Computed values

Task: estimate the rMS-RPBEl result for ordered Zr1.5Ti0.5Ge (Fmm2) (remark: doubtful: it includes the strain energy of another functional's geometry).
Answer: formation enthalpy -0.73 eV per atom

Q: What does r2SCAN+rVV10 give for the (100) surface of Fr2AgAuCl6 (francium silver gold chloride) (I4/mmm) (7.2 Å thick layer) (remark: doubtful: it includes the strain energy of another functional's geometry)?
A: The specific surface energy is 0.23 J/m².

Task: estimate the HISS result for Ge(Al) (next to 6 Al, 4 Ni and 4 Ru) in Ru-Rh-Ni-Al compound RuRhNiAl3 (P4mm) (site fraction 1/12).
Answer: density of states within about 0.4 eV of the Fermi energy 0.163 states/eV per atom

Q: What does r2SCAN give for Ni(Sn) in Rh-Sn compound RhSn2 (I4/mcm) (site fraction 1/16) (remark: doubtful)?
A: The substitution energy E_sub is 1.22 eV.

Q: What does HSE06 give for the (100) surface of BeZn3Te4 (beryllium zinc telluride) (I-42m) (14.9 Å thick layer)?
A: The calculated lowest direct bandgap is 1.803 eV.

Task: estimate the PBEsol result for the (110) surface of GaNbO4 (gallium niobium oxide) (I41md) (7.0 Å thick layer).
Answer: valence band maximum below the vacuum level 7.86 eV

Task: estimate the r2SCAN+rVV10 result for neutral V(F) (site 3 of 6) in NaCuZr2F11 (sodium copper zirconium fluoride) (P-1) (30 atoms/cell).
Answer: net spin magnetic moment per cell 1 Bohr magnetons and largest local magnetic moment (spin contribution) 0.510 Bohr magnetons

Task: estimate the r2SCAN result for a slab model of the (0001) surface of Ti-Al compound Ti4Al3 (around 11 angstroms thick, outermost aluminum swapped out for indium) (remark: doubtful: the cells may be in different spin or electronic states, so their differences needn't come from the stated change).
Answer: vacuum work function 4.47 eV

Task: estimate the PBEsol result for the Fe-Co-Mn-Ni compound Fe8Co6MnNi (Fmmm).
Answer: total magnetic moment per atom 2.17 μB/atom

Task: estimate the r2SCAN result for the (110) surface of rocksalt InAs (Fm-3m) (12.0 Å thick layer).
Answer: vacuum work function 4.80 eV
Measurements on InAs (F-43m) find a work function of 4.9 eV (single crystal, (110) face, n-type).

Q: What does MACE-MPA-0 (machine-learned potential) give for neutral V(N) in N1 Nb1 O3 Zr1 (P21) (24-atom supercell, referenced to the pure elements)?
A: The defect formation energy is 2.61 eV.

Task: estimate the vdW-DF3-opt2 result for a two-dimensional crystal of WReS4 (tungsten rhenium sulfide) (Pmmn) (thickness 1 layer).
Answer: cleavage energy E_cl 0.43 J/m²